[r²SCAN+rVV10] bare TiN(100) surface, bis(1-dimethylamino-2-propoxo)copper adsorbed, 1.78 nm² cell (remark: not checked against measurements; the adsorbed molecule has a nearly broken bond): molecular ΔE_ads (negative for binding) = -4.40 eV